Calculated properties

SevenNet-0 (machine-learned potential) predicts that the (100) surface of PdNiGe2 (Pmn21) (3.5 Å film) has a γ_surf of 0.88 J/m2.
PBE+D3(BJ) predicts that the cubic ZnS (110) surface (9.5 Å film) has a γ_surf of 0.68 J/m2.
PET-MAD-S 1.6 (machine-learned potential) gives the AlBNP (010) surface (#8) (7.7 Å film) a γ_surf of 0.83 J/m2.
DFT-LDA gives the (010) surface of FeB-type TiSi (Pnma) (3.6 Å film) a γ_surf of 2.33 J/m2.
GGA-PBE gives the Cd2SiO4 (010) surface (#55) (14.6 Å film) a γ_surf of 1.12 J/m2.
r²SCAN predicts that the OsSe2 (010) surface (#58) (14.9 Å film) (remark: doubtful: it includes the strain energy of another functional's geometry) has a γ_surf of 1.30 J/m2.
GGA-PBEsol gives the NiCo2Si6 (11-20) surface (#164) (7.5 Å film) a γ_surf of 1.87 J/m2.
SevenNet-0 (machine-learned potential) gives the NbZrHfN3 (11-20) surface (#156) (9.5 Å film) a γ_surf of 1.90 J/m2.
RPBE gives the AlGa2P3 (100) surface (#119) (7.7 Å film) (remark: doubtful: it includes the strain energy of another functional's geometry) a γ_surf of 0.67 J/m2.
GGA-PBE gives the L12 Ni3Cu (111) surface (8.1 Å film) (remark: doubtful: it includes the strain energy of another functional's geometry) a γ_surf of 1.75 J/m2.
PET-OMat-S (machine-learned potential) gives the (001) surface of Mo2C (Pbcn) (5.2 Å film) a γ_surf of 2.72 J/m2.
DFT-LDA predicts that the ZnSiN2 (11-20) surface (#160) (6.1 Å film) (remark: doubtful: it includes the strain energy of another functional's geometry) has a γ_surf of 1.68 J/m2.
PBE+D4 gives the theta-Al2O3 (001) surface (10.9 Å film) (remark: doubtful: it includes the strain energy of another functional's geometry) a γ_surf of 1.82 J/m2. When Al2O3 (phase not stated) is measured, the mean surface energy is 0.905 J/m² (polycrystal).
GGA-PBEsol predicts that the Ni3FeB4 (010) surface (#38) (7.1 Å film) has a γ_surf of 2.81 J/m2.
GGA-PBEsol predicts that the half-Heusler SnCuMg (110) surface (10.9 Å film) has a γ_surf of 1.00 J/m2.
DFT-LDA predicts that the WC-type NbN (11-20) surface (#187) (7.4 Å film) (remark: doubtful: it includes the strain energy of another functional's geometry) has a γ_surf of 3.33 J/m2.
WC gives the NiPtFe2 (110) surface (#47) (4.2 Å film) (remark: doubtful: it includes the strain energy of another functional's geometry) a γ_surf of 2.18 J/m2.
GGA-PBEsol gives the WC-type VN (11-20) surface (#187) (6.9 Å film) (remark: doubtful: it includes the strain energy of another functional's geometry) a γ_surf of 3.54 J/m2.
DFT-LDA gives the (11-20) surface of Ga2AlSb3 (P3m1) (8.8 Å film) (remark: doubtful: it includes the strain energy of another functional's geometry) a γ_surf of 0.67 J/m2.
GGA-PBE gives the GaInAs2 (11-20) surface (#156) (10.3 Å film) (remark: doubtful: it includes the strain energy of another functional's geometry) a γ_surf of 0.37 J/m2.
PET-OMat-S (machine-learned potential) gives the AlNi2Y2 (100) surface (#71) (6.2 Å film) a γ_surf of 1.33 J/m2.
PET-OMat-S (machine-learned potential) predicts that the NiPdSi2 (001) surface (#4) (4.6 Å film) has a γ_surf of 0.64 J/m2.
MACE-MPA-0 (machine-learned potential) predicts that the (11-20) surface of Al3P2As (P3m1) (3.9 Å film) has a γ_surf of 0.69 J/m2.
r²SCAN predicts that the (101) surface of KNi2Se2 (I4/mmm) (11.1 Å film) has a γ_surf of 0.41 J/m2.
PET-OMat-S (machine-learned potential) predicts that the W5Ta (100) surface (#10) (8.2 Å film) has a γ_surf of 3.66 J/m2.
GGA-PBEsol predicts that the CuRh (11-20) surface (#187) (8.0 Å film) (remark: doubtful: it includes the strain energy of another functional's geometry) has a γ_surf of 2.16 J/m2.
r2SCAN+D3(BJ) gives the (10-10) surface of CsCaBr3 (P63/mmc) (20.0 Å film) (remark: doubtful: it includes the strain energy of another functional's geometry) a γ_surf of 0.14 J/m2.
DFT-LDA predicts that the SnTiS4 (110) surface (#74) (5.1 Å film) (remark: doubtful: it includes the strain energy of another functional's geometry) has a γ_surf of 0.47 J/m2.
r2SCAN+SOC gives the NbTaN2 (11-20) surface (#187) (5.9 Å film) (remark: doubtful: it includes the strain energy of another functional's geometry) a γ_surf of 2.78 J/m2.
GGA-PBE predicts that the CuAgCeGe2 (100) surface (#119) (4.2 Å film) has a γ_surf of 1.06 J/m2.
GGA-PBEsol predicts that the Zn2BeS3 (11-20) surface (#156) (5.5 Å film) has a γ_surf of 0.56 J/m2.
MACE-MPA-0 (machine-learned potential) predicts that the Zr2NC (11-20) surface (#166) (6.5 Å film) has a γ_surf of 2.76 J/m2.